GGA-PBEsol predicts that WNbO₄ in No. 113 has a bulk modulus of 269 GPa.

GGA-PBEsol predicts that Na₂KSbO₄ in No. 121 (at the lattice parameters of RbNa₂SbO₄) (remark: without LO-TO splitting) has a top optical phonon of 687 cm-1.

EAM (force field) predicts that Pt₈Co in No. 139 has a volume of 14.6 Å³/atom.

PBE0 predicts that BF₂ in No. 14 (pressurized to 1 GPa) has a calculated smallest direct gap of 7.587 eV.

r²SCAN predicts that SC16 GaAs has a lowest optical phonon at the zone centre (negative if imaginary) of 71.45 cm⁻¹.

LDA gives Cs₂GeCl₂Br₂ in No. 139 (remark: without LO-TO splitting) a top optical phonon of 144 cm-1.

HSE06+D3(BJ) predicts that Bi2S2Te in C2/m (+0.75% uniaxial strain along [100]) has a lowest optical phonon at the zone centre (negative if imaginary) of 47.91 cm⁻¹.

mBEEF gives CaPdGa2Si in Imm2 a density of states within about 0.2 eV of the Fermi level of 0.289 states/eV per atom.

PET-OMAD-S (machine-learned potential) predicts that Zn₂CdS₃ in No. 9 has an energy of formation of -0.76 eV/atom.

GGA-PBEsol predicts that Al3N2Sb in I-4m2 has a volume of 15.6 Å³/atom.

r²SCAN gives Mg2Ir2Al in Immm an energy of formation of -0.56 eV/atom.

LDA gives Ge₃S₂Se₂Te₂ in No. 156 (at the lattice parameters of Hf₃S₂Se₂Te₂) a calculated band gap of 0.00 eV.

MGGAC predicts that Fe₂MnTi₃ in No. 123 has a density of states within about 0.2 eV of the Fermi level of 0.402 states/eV per atom, a spin polarisation near the Fermi level of -58.26 % and a largest spin moment on one atom of 1.470 μB.

GGA-PBEsol predicts that RuAgZnSn in F-43m (remark: doubtful: differences from other cells or methods may come from unequal k-meshes, smearings or other settings) has a bulk modulus of 147 GPa.

r²SCAN+rVV10 gives Ca2LaTaO6 in R-3 a calculated smallest direct gap of 4.486 eV.

r²SCAN predicts that RbPN₂ in No. 140 has an energy of formation of 0.03 eV/atom.